Simulation summary

1. Sc6AlN7 (space group C2/m): DFT (PBEsol) Hill shear modulus 161.6 GPa, modulus of elasticity (Hill average) 388.0 GPa
2. Rb2Ba3Sr3 (space group R3m): SevenNet-0 (machine-learned potential) Hill shear modulus 5.46 GPa, modulus of elasticity (Hill average) 14.77 GPa, C11 30.63 GPa, C12 13.55 GPa, C13 8.40 GPa, C33 29.98 GPa
3. ScCu2InO4 (space group C2/m): SevenNet-0+D3(BJ) (machine-learned potential) Hill shear modulus 29.91 GPa, modulus of elasticity (Hill average) 83.41 GPa, polycrystalline Poisson's ratio ν (Hill average) 0.394, longitudinal wave speed c_L in a polycrystal 5.606 km/s, transverse elastic wave velocity in the polycrystal 2.342 km/s, elastic Debye temperature θ_D 332.4 K
4. Ge3SSe2 (space group P-3m1): MACE-MPA-0 (machine-learned potential) Hill shear modulus 32.81 GPa, modulus of elasticity (Hill average) 84.07 GPa, C11 106.0 GPa, C12 34.74 GPa, C13 51.64 GPa, C33 88.31 GPa